Calculated properties

When holes in Li2PdO2 [Immm] is calculated with HSE06 with spin–orbit coupling, the Seebeck coefficient at 300 K (doping 1e+18 per cm³) is 709 μV/K, the Seebeck coefficient at 300 K (doping 1e+19 per cm³) is 511 μV/K, the Seebeck coefficient at 300 K (doping 1e+20 per cm³) is 320 μV/K and the Seebeck coefficient at 300 K (doping 1e+21 per cm³) is 152 μV/K.

When CaPtO₃ [Pnma, No. 62] (at 300 kelvin) is calculated with r2SCAN, the frequency below which heat is carried in 100 nm grains (50%) is 82 cm-1 and the frequency below which heat is carried in 100 nm grains (90%) is 345 cm-1.

We ran r2SCAN on LaInF₆ [Fm3̄m, No. 225] (remark: has imaginary modes) and found that its highest polar longitudinal frequency is 563 cm-1.

When ErAsSe [Pnma] is calculated with r2SCAN, the mean phonon frequency is 136 cm-1, the Debye temperature of the mean phonon frequency is 261 K, the widest phonon gap is 0 cm-1, the zero point energy is 25.3 meV/atom and the isochoric specific heat at 298 K is 0.224 J/(g K).

When CB electrons in 2H-YCuO₂ is calculated with r2SCAN with spin–orbit coupling, the Seebeck coefficient at 300 K (doping 1e+18 per cm³) is -571 μV/K, the Seebeck coefficient at 300 K (doping 1e+19 per cm³) is -374 μV/K, the Seebeck coefficient at 300 K (doping 1e+20 per cm³) is -189 μV/K and the Seebeck coefficient at 300 K (doping 1e+21 per cm³) is -66 μV/K.

When La6MgSn2S14 [P3] is calculated with r2SCAN, the nearest neighbours (Sn–S) is 2.35 Å, the nearest neighbours (Mg–S) is 2.63 Å and the nearest neighbours (La–S) is 2.85 Å.

We ran r2SCAN on LaPd [Cmcm, No. 63] and found that its superconducting temperature at other mu star (0.10) is 0.73 K and its superconducting temperature at other mu star (0.16) is 0.17 K.

We ran r2SCAN with spin–orbit coupling on hole carriers in BaYAgS₃ [Cmcm, No. 63] and found that its highest power factor over relaxation time (300 K) is 9.1 ×10¹⁰ W/(m K² s), its highest power factor over relaxation time (600 K) is 24 ×10¹⁰ W/(m K² s) and its highest power factor over relaxation time (900 K) is 36 ×10¹⁰ W/(m K² s).

When CB electrons in BaZn(CO₃)F₂ [P6₃/m, No. 176] is calculated with r2SCAN with spin–orbit coupling, the Seebeck coefficient at 900 K (doping 1e+18 per cm³) is -567 μV/K, the Seebeck coefficient at 900 K (doping 1e+19 per cm³) is -371 μV/K, the Seebeck coefficient at 900 K (doping 1e+20 per cm³) is -189 μV/K and the Seebeck coefficient at 900 K (doping 1e+21 per cm³) is -88 μV/K.

When CB electrons in TaGa₃ [I4/mmm, No. 139] is calculated with r2SCAN with spin–orbit coupling (remark: The undoped crystal's own electrons and holes change the coefficient by 10 μV/K or more up to 10²¹ per cm³ at 300 K, up to 10²¹ at 600 K and up to 10²¹ at 900 K, and the second set's often at heavier doping and lower temperature too. Those values hang on the overlap, and on giving electrons and holes the same relaxation time. HSE06 gives these bands no gap), the Seebeck coefficient at 600 K (doping 1e+18 per cm³) is -24 μV/K, the Seebeck coefficient at 600 K (doping 1e+19 per cm³) is -25 μV/K, the Seebeck coefficient at 600 K (doping 1e+20 per cm³) is -28 μV/K and the Seebeck coefficient at 600 K (doping 1e+21 per cm³) is -49 μV/K.

We ran r2SCAN+U on SrFe₃(PO₄)₃ [Imma, No. 74] and found that its mean on site force constant (Sr) is 85 N/m, its mean on site force constant (Fe) is 201 N/m, its mean on site force constant (P) is 981 N/m and its mean on site force constant (O) is 332 N/m.

We ran HSE06 with spin–orbit coupling on hole carriers in GaAlO₂ [R3̄m, No. 166] and found that its highest power factor over relaxation time (300 K) is 17 ×10¹⁰ W/(m K² s), its highest power factor over relaxation time (600 K) is 24 ×10¹⁰ W/(m K² s) and its highest power factor over relaxation time (900 K) is 25 ×10¹⁰ W/(m K² s).